1. monoclinic Nb4AsP3 (Cc), Cc ordered phase, 50% dissimilar pairs: PET-MAD-S 1.6 (machine-learned potential) formation energy -1.02 eV atom⁻¹
2. EuAlO2Br (C2/m): PBE+U a 9.768 Å, b-axis lattice constant 3.808 Å, c 10.35 Å, interaxial angle β in the conventional cell 102.0 °
3. monoclinic CuMnV2S7 (copper manganese vanadium sulfide) (C2): r2SCAN+rVV10 average DOS within approximately ±0.4 eV of the Fermi level 0.402 states/eV per atom, DOS spin polarization near EF 47.44 %, largest on-site spin moment 3.545 Bohr magnetons
4. Ga2TeSe (P-6m2), at 1 GPa: PET-MAD-S 1.6+D3(BJ) (machine-learned potential) (remark: without LO-TO splitting) ω_max(Γ) 310 1/cm
5. tetragonal CaO2 (calcium oxide) (I4/mmm): PBE atomic volume 12.8 Å³ per atom
6. orthorhombic CdCl2 (cadmium chloride) (Pnnm): PBEsol static εr 11.7
7. monoclinic SrSeO3 (P21/m): PBEsol K0 56 GPa
8. tetragonal Rb2CsScF6 (rubidium cesium scandium fluoride) (I4/m), (110) biaxial strain, ε = +2.4%: LAK electron band mass 0.52 mₑ
9. InSe (I4/mcm): vdW-DF-C09 calculated band gap 0.00 eV; vs experiment: InSe (phase not stated): band gap 1.3 eV (298 K, direct, bulk)
10. layered LiNiO2 (R-3m), (0001) biaxial strain, ε = -1.5%: PBE out-of-plane strain normal to (0001) 0.962 %
11. fcc Co: vdW-DF2 K0 178 GPa; vs experiment: bulk modulus 187 GPa (fcc)
12. monoclinic NaLiNbO2 (sodium lithium niobium oxide) (Cm), in the unit cell of NaLiVO2: PBEsol average DOS within approximately ±0.4 eV of the Fermi level 0.345 states/eV per atom
13. tetragonal TiNbRu2 intermetallic (P4/mmm), (001) biaxial strain, ε = +2%: PBE atomic volume 15.6 Å³ per atom
14. trigonal PbHgS2 (lead mercury sulfide) (P3m1): r²SCAN formation energy -0.30 eV atom⁻¹
15. rhombohedral C (R-3m), under uniaxial strain of +1% in the [11-20] direction: rVV10 strain energy 2.765 meV atom⁻¹, tension-positive uniaxial stress 9.691 GPa
16. tetragonal Sr2RuSnO6 (strontium ruthenium tin oxide) (I4/m), uniaxial [001] strain of +1.6%, laterally clamped: PBEsol magnetization M 0.20 μB per atom